Simulation summary

Q: What does HSE06-D3(BJ)//r2SCAN+rVV10 give for the reaction O-[C3H9Si]* + Hf(OiPr)4 → O-Hf(OiPr)3* + [C3H9Si]OiPr (Hf(OiPr)4 = tetraisopropoxohafnium) at a full inhibitor layer of (dimethylamino)trimethylsilane (bound by SiMe3(NMe2) + H* → SiC3H9* + C2H7N; 2.5 per nm²) on a-HfO2 (6.7 OH/nm²) (A = 1.19 nm² per cell) (remark: not checked against measurements; one patch of a glass that a learned potential made)?
A: The ΔE_TS (vs. separated reactants) is 0.19 eV, the adsorbed-product state energy with respect to the isolated reactants is -0.82 eV and the E(separated products) − E(separated reactants) is -0.56 eV.

Task: estimate the transition-state theory on optB88-vdW//r2SCAN+rVV10 result for the reaction Mo(CO)5* + H2 → Mo(CO)4(H2)* + CO on methylated amorphous SiO2 (a model of SiOCH), with 2.8 Si-CH3 and 1.4 OH per nm², carrying the product of Mo(CO)6 → Mo(CO)5* + CO (10 Pa gas pressure, 1.45 nm² cell) (remark: not checked against measurements; one patch of a glass that a learned potential made; the ligand could probably leave far faster unaided; the slab may have a lower form).
Answer: log10 of the net rate per site in s⁻¹ at 150 °C, ignoring competing reactions -9.0, log10 of the net rate per site in s⁻¹ at 250 °C, ignoring competing reactions -6.1, log10 of the net rate per site in s⁻¹ at 350 °C, ignoring competing reactions -4.1 and log10 of the net rate per site in s⁻¹ at 450 °C, ignoring competing reactions -2.6